a-InGaO (In:Ga = 1:5), O atom (neighbours Ga at 1.85 Å (which has 4 O), Ga at 1.88 Å (4 O), Ga at 1.97 Å (4 O); 2.48 Å from the defect) at an O vacancy (charge +2; the missing O was bonded to 4 Ga; nearest metals Ga at 2.1 Å, Ga at 2.3 Å, Ga at 2.4 Å, Ga at 2.7 Å and Ga at 3.1 Å), 1 eV broadening, energy scale calibrated to ZnO's measured peak by r²SCAN with half a core hole (remark: not checked against measurements; a learned potential made the glass; includes a lasting rearrangement of the glass) → O K-edge XANES peak height (absolute cross section, peak 1 of 2) 1.27 Mb, O K-edge absorption cross section at the 2nd of 2 peaks 0.46 Mb
In-Ga-Zn oxide (amorphous, 2:1:1 metal atomic ratio), O atom (neighbours Ga at 1.93 Å (which has 5 O), Zn at 1.98 Å (4 O), In at 2.25 Å (5 O), In at 2.37 Å (5 O); 2.55 Å from the defect) at an O vacancy (charge 0; the missing O was bonded to 1 In, 1 Ga and 1 Zn; nearest metals Ga at 1.4 Å, In at 1.8 Å, Zn at 2.0 Å, In at 3.6 Å and In at 3.8 Å), 1 eV broadening, energy scale calibrated to ZnO's measured peak by r²SCAN with a full core hole (remark: not checked against measurements; a learned potential made the glass) → O K-edge XANES peak height (absolute cross section, peak 1 of 4) 0.98 Mb, O K-edge absorption cross section at the 2nd of 4 peaks 0.86 Mb, absolute height of the 3rd of 4 oxygen K-edge absorption peaks 0.56 Mb, oxygen K-edge X-ray absorption cross section at peak 4 of 4 0.50 Mb
In-Ga-Zn oxide (amorphous, 10:1:1 metal atomic ratio), O atom (neighbours In at 2.11 Å (which has 5 O), In at 2.20 Å (6 O), In at 2.24 Å (6 O), In at 2.27 Å (6 O)), defect-free, quenched sample 5, 1 eV broadening, energy scale calibrated to ZnO's measured peak by LAK with a full core hole on r²SCAN geometries (remark: not checked against measurements; a learned potential made the glass) → O K-edge XANES peak height (absolute cross section, peak 1 of 3) 1.09 Mb, O K-edge absorption cross section at the 2nd of 3 peaks 0.69 Mb, absolute height of the 3rd of 3 oxygen K-edge absorption peaks 0.77 Mb
In-Ga-Zn oxide (amorphous, 2:1:3 metal atomic ratio), O atom (neighbours Ga at 1.84 Å (which has 4 O), Zn at 1.87 Å (4 O), In at 2.19 Å (6 O); 2.65 Å from the defect) at an O vacancy (charge +2; the missing O was bonded to 2 In and 1 Zn; nearest metals In at 2.3 Å, In at 2.5 Å, Zn at 2.8 Å, Ga at 2.9 Å and Ga at 3.0 Å), 1 eV broadening, energy scale calibrated to ZnO's measured peak by r²SCAN with a full core hole (remark: not checked against measurements; a learned potential made the glass) → O K-edge XANES peak height (absolute cross section, peak 1 of 2) 0.99 Mb, O K-edge absorption cross section at the 2nd of 2 peaks 0.42 Mb